Computed values

## otherwise clean adatom-reconstructed Si(111)-2×2 surface, reaction CH3* + H* → CH4(g) (recombinative desorption) at an adatom and the nearest rest atom (Si-CH3 and Ge-H), A = 1.54 nm² per surface cell
rev-vdW-DF2//r2SCAN+rVV10 results
remark: not checked against measurements
reaction energy to the separated products: 0.80 eV
reaction energy ΔE before by-product desorption, products adsorbed: 0.71 eV
energy needed to release the adsorbed product into the gas phase: 0.09 eV

## surface step SiCl₂F(ads) → SiClF(ads) + Cl(ads) on CsCl-structured RuSi(110) with mixed Ru/Si termination
RPBE//rev-vdW-DF2 results
remark: not checked against measurements
ΔE_rxn (species adsorbed separately): 0.48 eV

## Zn(C₂H₅)(a) + MoF₆(a) → Zn(C₂H₅)F(a) + MoF₅(a) on a Mo(110) surface
r2SCAN+rVV10//rev-vdW-DF2 results
remark: this method puts whole depositions too far uphill; an adsorbed state has a lower form, perhaps behind a barrier
ΔE_rxn (species adsorbed separately): -1.53 eV

## Si(111), with one H on each top Si atom, etch step (*Si)SiHCl2 → *SiH + SiCl2(g) (SiCl2 leaving), 1.15 nm² cell
r2SCAN+rVV10 results
remark: not checked against measurements
reaction energy (to the adsorbed products, before desorption): 1.64 eV

## bond scission of adsorbed CHNH₂ that gives CHNH* and H* on platinum (111)
rev-vdW-DF2 results
remark: not checked against measurements
ΔE_rxn (species adsorbed separately): 0.17 eV

## reaction RhCl₂* + H* → RhCl* + HCl* on the Al/Rh-terminated RhAl(110) surface
r2SCAN+rVV10//rev-vdW-DF2 results
remark: this method puts whole depositions too far uphill
ΔE_rxn (species adsorbed separately): 1.95 eV

## bare W(110) surface, reaction MoF6 → MoF5* + F* at a full inhibitor layer of butanethiol (bound by BuSH → C4H9* + S* + ½ H2; 2.7 per nm²), A = 1.48 nm² per cell
rev-vdW-DF2//r2SCAN+rVV10 results
remark: not checked against measurements; the inhibitors move aside, over an unknown barrier
ΔE_rxn (separated reactants → adsorbed products): -1.98 eV

## reaction H₂O* + Cl* → HCl* + OH* on the Ni/Si-terminated NiSi(111) surface
RPBE//rev-vdW-DF2 results
remark: not checked against measurements
ΔE_rxn (species adsorbed separately): 0.41 eV

## SiCl₂SiCl₃* dissociation to SiCl₃* and SiCl₂* on the silicon-terminated hexagonal MoSi₂(101̄1) surface
RPBE//rev-vdW-DF2 results
remark: not checked against measurements
ΔE_rxn (species adsorbed separately): -0.77 eV

## bond scission of adsorbed HCN that gives CN* and H* on ruthenium (101̄5)
rev-vdW-DF2 results
remark: not checked against measurements
ΔE_rxn (species adsorbed separately): -0.41 eV

## Al-to-Ti transfer of CH₃CH(CH₂)CH₃ on Al-terminated Al₃Ti(110) (Al(CH₃CH(CH₂)CH₃)3Br* + TiBr₃* → Al(CH₃CH(CH₂)CH₃)2Br* + Ti(CH₃CH(CH₂)CH₃)Br₃*)
r2SCAN+rVV10//rev-vdW-DF2 results
remark: this method puts whole depositions too far uphill; may include the slab's own magnetism; the program warned about an electronic state
ΔE_rxn (species adsorbed separately): -0.46 eV

## the reaction H2* → 2 H* on Si-terminated Mo3Si(110)
optB88-vdW//rev-vdW-DF2 results
remark: not checked against measurements
ΔE_rxn (species adsorbed separately): 0.27 eV

## CH₃N(CH₃)CH₂CHN(CH₂)CH₃(ads) → CH₃N(CH₃)CH₂CN(CH₂)CH₃(ads) + H(ads) on CoAl(110) with mixed Al/Co termination
RPBE//rev-vdW-DF2 results
remark: not checked against measurements
ΔE_rxn (species adsorbed separately): -0.34 eV

## bare TiN(100) slab, reaction Mo(cht)(CO)3 → Mo(cht)(CO)2* + CO* (Mo(cht)(CO)3 = tricarbonyl(cycloheptatriene)molybdenum) at a full inhibitor layer of acetic acid (bound by AcOH → C2H3O2* + ½ H2; 5.6 per nm²), less one molecule per cell,, A = 1.78 nm² per cell
rev-vdW-DF2//r2SCAN+rVV10 results
remark: not checked against measurements
ΔE_rxn (separated reactants → adsorbed products): 0.12 eV

## pristine Si–Co–Si trilayer-terminated CoSi₂(111), reaction Hf(NMe2)4 → Hf(NMe2)3* + NMe2* (Hf(NMe2)4 = tetrakis(dimethylamido)hafnium), A = 1.10 nm² per cell
r2SCAN+rVV10 results
remark: not checked against measurements
ΔE_rxn (separated reactants → adsorbed products): -3.67 eV

## amorphous SiO₂ with a surface OH concentration of 4.1 per nm², reaction O-H* + (O)2WCl3* → (O)3WCl2* + HCl (later ligand exchange; following O-H* + WCl5 → O-WCl4* + HCl and then O-H* + O-WCl4* → (O)2WCl3* + HCl; the grafted W is bonded to two O of the surface), A = 1.45 nm² per surface cell
rev-vdW-DF2//r2SCAN+rVV10 results
remark: not checked against measurements; may be largely strain; one patch of a glass that a learned potential made
reaction energy to the separated products: 1.12 eV
reaction energy ΔE before by-product desorption, products adsorbed: 0.77 eV
energy needed to release the adsorbed product into the gas phase: 0.35 eV

## hydroxylated bixbyite In2O3(111), with 3.4 bridging OH per nm², reaction O-H* + O-GaMe2* → (O)2GaMe* + CH4 (later ligand exchange; following O-H* + GaMe3 → O-GaMe2* + CH4; the grafted Ga is bonded to one O and one OH of the surface), 1.78 nm² cell
ωB97M-V//r2SCAN+rVV10 results
remark: not checked against measurements
best-site reaction energy, products separated: 0.87 eV

## bare Rh(111), reaction HfCl4 → HfCl3* + Cl*, 0.99 nm² cell
RPBE//r2SCAN+rVV10 results
remark: not checked against measurements; its electronic state is in doubt; r2SCAN+rVV10's magnetism here may be an artefact
ΔE_rxn (separated reactants → adsorbed products): -0.17 eV

## the reaction CH2NH* → CHNH* + H* on Ir(111)
optB88-vdW//rev-vdW-DF2 results
remark: not checked against measurements
ΔE_rxn (species adsorbed separately): -0.18 eV

## the reaction (CH3)3CNH* → (CH3)3CN* + H* on Al-terminated Al3Ta(110)
optB88-vdW//rev-vdW-DF2 results
remark: not checked against measurements
ΔE_rxn (species adsorbed separately): 0.29 eV

## CHCHCHC* + O* -> CCHCHC* + OH* on Ni (111)
rev-vdW-DF2 results
remark: not checked against measurements
ΔE_rxn (species adsorbed separately): 0.15 eV

## the reaction CNH2* → NH2* + C* on Si-terminated NiSi2(111)
optB88-vdW//rev-vdW-DF2 results
remark: not checked against measurements
ΔE_rxn (species adsorbed separately): -0.17 eV

## amorphous HfO2 with 6.7 OH per nm², reaction O-H* + Hf(MeCp)2Me(OMe) → O-Hf(MeCp)2(OMe)* + CH4 (Hf(MeCp)2Me(OMe) = methoxo(methyl)bis(methylcyclopentadienyl)hafnium) at a full inhibitor layer of (dimethylamino)trimethylsilane (bound by SiMe3(NMe2) + H* → SiC3H9* + C2H7N; 2.5 per nm²), less one molecule per cell,, 1.19 nm² cell
rev-vdW-DF2//r2SCAN+rVV10 results
remark: not checked against measurements; a spectator ligand has slipped on or left its metal; one patch of a glass that a learned potential made; the separated products may be too high
E(separated products) − E(separated reactants): -0.92 eV

## OH-terminated amorphous Al₂O₃ (7.2 OH nm⁻²), reaction [C4H9O3P]H* + MoO2Cl2 → [C4H9O3P]MoO2Cl* + HCl at a full inhibitor layer of butylphosphonic acid (bound by BuPO3H2 + OH* → PC4H10O3* + H2O; 5.4 per nm²), less one molecule per cell,, A = 1.11 nm² per cell
optB88-vdW//r2SCAN+rVV10 results
remark: not checked against measurements; one patch of a glass that a learned potential made; the reference layer relaxed to a lower form; the slab has a lower form
ΔE_rxn (separated reactants → adsorbed products): -0.52 eV
E(separated products) − E(separated reactants): -0.49 eV

## splitting of chemisorbed Al(CH₃)₃F into adsorbed Al(CH₃)₃ and a fluorine adatom on Al-terminated RuAl(100)
rev-vdW-DF2 results
remark: this method puts whole depositions too far uphill
ΔE_rxn (species adsorbed separately): 0.20 eV

## elementary step Al(CH₃)₂Cl₂* → Al(CH₃)Cl₂* + CH₃* on Al₃Sc(111) with mixed Al/Sc termination
r2SCAN+rVV10//rev-vdW-DF2 results
remark: this method puts whole depositions too far uphill
ΔE_rxn (species adsorbed separately): -0.37 eV

## hydrogenated amorphous silicon (a-Si:H) containing 10% hydrogen (H₁₂Si₁₀₈ supercell), reaction Si-H + HF → Si-F + H2 of one molecule with one Si-H bond, one typical site, bond length 1.5 Å, first shell of attacked Si: H 1.50 Å, Si 2.35 Å, Si 2.36 Å, Si 2.36 Å, first shell of leaving H: 1 Si
r2SCAN on r2SCAN+rVV10 geometries results
remark: the same calculation in r2SCAN+rVV10 missed its lab check on reaction energies; a learned potential made the glass; some cells of the glass have a lower form
reaction energy ΔE (from the isolated molecule and bare glass, byproduct released as gas, negative if favorable): -0.95 eV

## the reaction CF3* → CF2* + F* on Co(0001)
rev-vdW-DF2 results
remark: not checked against measurements
ΔE_rxn (species adsorbed separately): -0.65 eV

## dissociation of adsorbed CH₃CHCH into adsorbed CH₃CCH and H on Mo/N-terminated β-Mo₂N(001)
r2SCAN+rVV10//rev-vdW-DF2 results
remark: not checked against measurements
ΔE_rxn (species adsorbed separately): -0.06 eV

## hydroxylated (1̄11) surface of monoclinic ZrO₂, with 4.5 bridging OH groups per nm², reaction O-H* + MoO2Cl2 → O-MoO2Cl* + HCl at a full inhibitor layer of trimethoxy(propyl)silane (bound by Si(nPr)(OMe)3 + H* → SiC5H13O2* + CH4O; 2.3 per nm²), less one molecule per cell,, A = 1.33 nm² per cell
r2SCAN+rVV10 results
remark: not checked against measurements
ΔE_rxn (separated reactants → adsorbed products): -2.39 eV
E(separated products) − E(separated reactants): -1.90 eV

## amorphous Si₃N₄ surface with 4.3 NH₂ nm⁻² and 4.3 NH nm⁻², reaction N-[C4H8O]* + RuCp2 → N-Ru(C5H5)* + [C4H8O]C5H5* (RuCp2 = bis(cyclopentadienyl)ruthenium) at a full inhibitor layer of butanal (bound by butanal → C4H8O*; 0.9 per nm²), A = 1.16 nm² per cell
optB88-vdW//r2SCAN+rVV10 results
remark: not checked against measurements; its edge-sharing tetrahedra may be unusually reactive; one patch of a glass that a learned potential made; the slab has a lower form
ΔE_rxn (separated reactants → adsorbed products): 1.42 eV

## reaction TiCpCl3* + H* → TiCpCl2* + HCl* on Al-terminated γ-TiAl(110)
optB88-vdW//rev-vdW-DF2 results
remark: this method puts whole depositions too far uphill
ΔE_rxn (species adsorbed separately): 0.94 eV